DFT results

r2SCAN meta-GGA gives Y3Co2Si4 (C2/m) (remark: metallic, and in good metals electrons carry most of the heat) a K/G of 1.51, a P-wave velocity VP of 6.22 km s⁻¹, a S-wave velocity VS of 3.69 km s⁻¹, a Debye sound velocity vD of 4.09 km s⁻¹, a ΘD of 467 K and a minimum phonon thermal conductivity of 1.1 W/m·K.

r2SCAN meta-GGA gives stannite-type Cu2MnGeSe4 a K/G of 2.65, a P-wave velocity VP of 4.28 km s⁻¹, a S-wave velocity VS of 2.14 km s⁻¹, a Debye sound velocity vD of 2.40 km s⁻¹, a ΘD of 254 K and a minimum phonon thermal conductivity of 0.60 W/m·K.